Computed values

At the r²SCAN+D3(BJ) level, C$_4$H$_4$GaI$_3$N$_2$ (P$\bar{1}$, no. 2) (+0.8% biaxial strain in the (001) plane) shows an electron effective mass m* of 4.98 m_e.

At the LDA level, lithium tantalate (LiTaO$_3$) (Pm$\bar{3}$m, no. 221) (remark: doubtful) shows an electron effective mass m* of 0.38 m_e.

At the LDA level, As1 Ca4 Cl1 Se2 (I4/mmm, no. 139) (remark: doubtful) shows an electron effective mass m* of 0.37 m_e.

According to PBEsol, B1 Cd1 Li1 N2 (I$\bar{4}$m2, no. 119) (on the lattice of LiMgBN2) has an electron effective mass m* of 0.48 m_e.

According to r2SCAN, a sheet of ordered PbS$_{0.5}$Se$_{0.5}$ (+1.6% biaxial strain in its plane) has an electron effective mass m* of 0.19 m_e.

According to SCAN, ordered Cs$_{0.5}$K$_{0.5}$MgSb$_{0.75}$As$_{0.25}$ (I4mm, no. 107) has an electron effective mass m* of 0.18 m_e.

According to PBEsol, Ba2CdS3 (P-3m1) has an electron effective mass m* of 0.27 m_e.

At the LDA level, C$_{12}$H$_{10}$P$_2$Te$_2$ (P1, no. 1) shows an electron effective mass m* of 2.90 m_e.